With DFT (r2SCAN), we obtain for the (001) surface of NbVB (niobium vanadium boride) (I4/mmm) (film thickness 6.5 Å) a DOS near EF (about ±0.2 eV) of 0.662 states/eV per atom.
Calculations on a HfGeSi2O8(100) slab (Cmm2) (film thickness 9.2 Å) with DFT-PBEsol yield an electron affinity of 5.96 eV.
With hybrid DFT (HSE06), we obtain for germanium on the oxygen site in LiLa2FeO6 (lithium lanthanum iron oxide) (R-3) (on 1 of 24 sublattice sites) (remark: not the ground state) a computed gap between the highest occupied and lowest unoccupied levels of 1.624 eV, a net μ_spin per cell of 16 μB and a maximum local spin moment of 3.355 μB.
Calculations on a dicalcium manganate(010) slab (Pbam) (film thickness 9.2 Å) with DFT (r2SCAN) yield an ionization energy of 4.52 eV.
With MACE-MPA-0 (machine-learned potential), we obtain for the (001) surface of MnNi2 (I41/amd) (16.2 Å film) a surface formation energy of 2.01 J m⁻².
With HSEsol, we obtain for a rock-salt strontium polonide(001) slab (film thickness 10.1 Å) a computed E_gap of 2.43 eV.
Calculations on MnB2TiO6 (R-3) with DFT (r2SCAN) yield an E_f of -2.70 eV per atom.
Calculations on the (110) surface of TiNi2Cu intermetallic (P4/mmm) (film thickness 8.6 Å) with DFT (r2SCAN) yield a work function φ of 4.62 eV.
With DFT (r2SCAN), we obtain for Ge substituting for Sb (site 2 of 3) in Ga5Al2P4Sb3 (Cm) (1 in 9) a unit cell dimension a of 6.991 Å, a lattice parameter b of 4.036 Å, a c lattice constant of 23.54 Å, a mean distance between the dopant and its 4 nearest neighbours of 2.412 Å and a ΔV/V (per-atom volumes) of -1.467 %.
With DFT (LDA), we obtain for a neutral hydrogen interstitial in Sc4Sb3Se (Cmmm) (32-atom host supercell, chemical potentials taken from the elemental phases) (remark: doubtful: it includes the strain energy of another functional's geometry) a defect formation enthalpy ΔHf of 0.25 eV.
With hybrid DFT (HSE06), we obtain for titanium on the zirconium site (3-fold site) in Zr3AlC2 MAX phase (on 1 of 24 sublattice sites) a substitutional energy of 0.16 eV.
With rVV10, we obtain for indium on the iron site (10-fold site) in Fe2Te (iron telluride) (P-3m1) (on 1 of 16 sublattice sites) a substitutional energy of 1.45 eV.
Calculations on Ag6Ni2RhAu3 intermetallic (Cmmm) with DFT (r2SCAN) yield a volume per atom of 15.9 Å³ per atom.
With hybrid DFT (HSE06), we obtain for the (110) surface of V3GaC (vanadium gallium carbide) (Cmcm) (film thickness 5.7 Å) a DOS near EF (about ±0.2 eV) of 0.592 states/eV per atom.
With r2SCAN+D3(BJ)-ATM, we obtain for a neutral aluminum antisite on the arsenic site (site 1 of 3) in Ga2Al4As3Sb3 (Pm) (24-atom host supercell, chemical potentials taken from the elemental phases) (remark: doubtful) a defect formation enthalpy ΔHf of 2.52 eV.
With hybrid DFT (HSE06), we obtain for a neutral tin antisite on the germanium site (site 1 of 3) in SnGe4O9 (C2) (28-atom host supercell, chemical potentials taken from the elemental phases) (remark: doubtful: it includes the strain energy of another functional's geometry) a defect formation enthalpy ΔHf of 0.47 eV.
Calculations on a sheet of Bi2Sb2S3Te3 (P2/m) (2 layers) with DFT (LDA) yield an ionization energy of 5.12 eV.
Calculations on BaSnNb2O8 (barium tin niobium oxide) (C2/m) with MACE-MPA-0 (machine-learned potential) yield a min. optical phonon freq. at Γ (imag. as negative) of 36.40 cm⁻¹.
Calculations on a neutral aluminum-site vacancy in AgCd2AlSe4 (silver cadmium aluminum selenide) (I-42m) (32-atom host supercell, chemical potentials taken from the elemental phases) with r2SCAN+rVV10 yield a defect formation enthalpy ΔHf of 5.22 eV.
With DFT (r2SCAN), we obtain for RbAlSe2 (C2/c) a threshold energy for strong absorption (10 per micrometer) of 4.324 eV, a reflectance at 589 nm of 12.88 %, a n at 589 nm of 2.119, an extinction coefficient κ (λ = 589 nm) of 0.000, a n at 193 nm of 2.409 and an extinction coefficient κ (λ = 193 nm) of 1.710.
With DSH, we obtain for tellurium on the bromine site in Rb2CuAuCl2Br4 (I4/mmm) (on 1 of 12 sublattice sites) (remark: doubtful) a computed largest spacing between adjacent energy levels near the Fermi level of 0.206 eV.
Calculations on iridium on the cobalt site in HfFeCoGa intermetallic (F-43m) (on 1 of 8 sublattice sites) with hybrid DFT (HSE06) yield a DOS near EF (about ±0.4 eV) of 0.019 states/eV per atom.
With MACE-MPA-0 (machine-learned potential), we obtain for Ag3Zn3In (P63/m) a min. optical phonon freq. at Γ (imag. as negative) of 54.06 cm⁻¹.
Calculations on tungsten on the zirconium site (4-fold site) in Zr5Si2As (Fmmm) (on 1 of 20 sublattice sites) with DFT (r2SCAN) yield a unit cell dimension a of 9.721 Å, a lattice parameter b of 9.723 Å, a c lattice constant of 12.80 Å, a mean distance between the dopant and its 4 nearest neighbours of 2.639 Å and a ΔV/V (per-atom volumes) of -1.109 %.
With HSEsol, we obtain for europium on the strontium site in SrLa4 intermetallic (I4/mmm) (on 1 of 5 sublattice sites) (remark: doubtful: the cells may be in different spin or electronic states, so their differences needn't come from the stated change) a DOS near EF (about ±0.4 eV) of 1.135 states/eV per atom.
Calculations on sodium on the calcium site in inverse perovskite Ca3TlN (on 1 of 24 sublattice sites) with hybrid DFT (HSE06) (remark: doubtful) yield a DOS near EF (about ±0.4 eV) of 0.522 states/eV per atom.
Calculations on a (101) film of Ta4FeRh intermetallic (~8 Å thick) with DFT-PBEsol yield a DOS near EF (about ±0.2 eV) of 1.143 states/eV per atom.
With hybrid DFT (HSE06), we obtain for CuGe (copper germanide) (P63/mmc) a DOS near EF (about ±0.4 eV) of 0.274 states/eV per atom.
Calculations on Hf4SSe6Te (Cm) with BEEF-vdW yield a computed largest spacing between adjacent energy levels near the Fermi level of 0.246 eV and a computed gap between the highest occupied and lowest unoccupied levels of 0.246 eV.
With optB88-vdW, we obtain for TaSe2H (Cm) a volume per atom of 17.4 Å³ per atom.
Calculations on FrAuI2Cl (I4/mmm) with DFT-PBEsol yield a volume per atom of 37.3 Å³ per atom.
With PBEsol+SOC, we obtain for the (100) surface of FePt2Ni intermetallic (I-4m2) (film thickness 3.7 Å) a DOS near EF (about ±0.2 eV) of 1.197 states/eV per atom, a maximum local spin moment of 3.177 μB and a max. abs. orbital moment on a single atom of 0.082 μB.